First-principles data

GW (G₀W₀@r2SCAN) gives a neutral H interstitial in CsCl2 (I4/mmm) (supercell of 30 atoms) a calculated maximum bandgap in the neighbourhood of the Fermi energy of 4.836 eV and a calculated HOMO-LUMO gap of 4.836 eV.
DFT-HSE06 gives a neutral vacancy on the Rb sublattice (4-fold site) in Rb3NiO2 (P41212) (supercell of 24 atoms) (remark: doubtful) a calculated maximum bandgap in the neighbourhood of the Fermi energy of 0.846 eV.
HISS gives O-site S (2-fold site) in BaVO3Cl (Pnma) (substitution level 1/24) a calculated maximum bandgap in the neighbourhood of the Fermi energy of 3.530 eV and a calculated HOMO-LUMO gap of 3.530 eV.
DFT-HSE06 gives Ga5P4Sb (I-4) a calculated maximum bandgap in the neighbourhood of the Fermi energy of 2.021 eV and a calculated HOMO-LUMO gap of 2.021 eV.